compound & space group & system & experimental value & theory & result \\
\hline
triclinic Li$_{2}$ZrGe$_{2}$O$_{7}$ & P$\bar{1}$ & - & - & r2SCAN & formation energy -2.4 eV per atom \\
KO$_{6}$Ti$_{2}$V & No. 2 & - & - & r²SCAN+rVV10 & bulk modulus 73 GPa \\
monoclinic SrMoO$_{3}$ (strontium molybdenum trioxide) & P2$_{1}$/m & - & SrMoO3 (Pm-3m): formation enthalpy -295.6 kcal/mol (298 K) & r²SCAN+U & formation energy -2.6 eV per atom \\
tetragonal TlVF$_{4}$ & P4/mbm & - & - & r²SCAN+U & volume 15 Å³ per atom \\
triclinic Na$_{2}$Fe$_{3}$O$_{6}$ & P$\bar{1}$ & - & - & r2SCAN & formation energy -1.7 eV per atom \\
3R-niobium(IV) selenide & R3m & - & - & vdW-DF-cx & formation energy -0.9 eV per atom \\
cubic Mg$_{3}$NiO$_{4}$ & Pm$\bar{3}$m & - & - & r²SCAN+rVV10 & density 4.45 g/cm³; energy above competing phases -10 meV/atom; cohesive energy 5.31 eV/atom \\
cubic Eu$_{3}$TlC & Pm$\bar{3}$m & - & - & r2SCAN & volume 27 Å³ per atom \\
CrF$_{5}$Ti & No. 15 & - & - & r²SCAN+U & formation energy -3.2 eV per atom \\
triclinic Ac$_{6}$RuI$_{10}$ & P$\bar{1}$ & - & - & r²SCAN+rVV10 & density 5.91 g/cm³; energy above competing phases 25 meV/atom; cohesive energy 4.09 eV/atom; states at Fermi level 0.00 per eV per atom \\
trigonal BaInPbH & P3m1 & - & - & HSE06 & computed least direct gap 0.16 eV; density 6.95 g/cm³; energy above competing phases 1 meV/atom \\
Hg3ZrF10 & Cmcm & - & - & PBE0 & magnetic moment 0.0 μB per atom \\
hexagonal NiSe & P63/mmc & - & - & r²SCAN linear response, Monte Carlo & Néel temperature by linear response 619 K \\
cubic Li$_{3}$As (trilithium arsenide) & Fm$\bar{3}$m & - & - & evGW0 from PBE & least direct gap by evGW0 3.56 eV \\
tetragonal Sr$_{2}$MnO$_{3}$F & I4mm & - & - & r2SCAN & formation energy -3.0 eV per atom \\
MnW2O7 & R-3 & - & - & PBE & density 4.08 g/cm³; energy above competing phases 34 meV/atom; cohesive energy 6.27 eV/atom \\
orthorhombic TiGe$_{2}$O$_{6}$ & Pnnm & - & - & DD-r²SCANH with spin-orbit coupling & computed band gap 3.7 eV \\
tetragonal MnO (manganous oxide) & I4cm & - & MnO (Fm-3m): band gap 3.6 eV (298 K) & r²SCAN+U & computed band gap 1.1 eV \\
trigonal Al$_{4}$O$_{3}$(BO$_{3}$)$_{2}$ & P$\bar{3}$c1 & - & Al4O3(BO3)2 (phase not stated): formation enthalpy -1121.1 kcal/mol, or -3.241 eV/atom (298 K) & r2SCAN & formation energy -3.0 eV per atom \\
monoclinic Bi$_{2}$PtO$_{4}$ & C2/c & - & - & HSE06 & computed least direct gap 0.84 eV \\
tetragonal NaLaO$_{2}$ (sodium lanthanum oxide) & I4$_{1}$/amd & - & - & PBEsol & density 4.98 g/cm³ \\
BaRh4As12 & Im-3 & - & - & r2SCAN & volume 19 Å³ per atom \\
cubic P (elemental phosphorus) & Pm$\bar{3}$m & - & P (red): formation enthalpy -18 kJ/mol, or -0.187 eV/atom (298 K, relative to white phosphorus) & optB86b-vdW & formation energy 0.1 eV per atom \\
rhombohedral FrCs$_{4}$AgBi$_{2}$ & R$\bar{3}$m & temperature: 300, doping: 20 & - & a constant relaxation time in r²SCAN with spin-orbit coupling & Seebeck coefficient with 10²⁰ electrons per cm³ at 300 K from the bands alone -26 μV/K; Seebeck coefficient with 10²⁰ holes per cm³ at 300 K from the bands alone 232 μV/K \\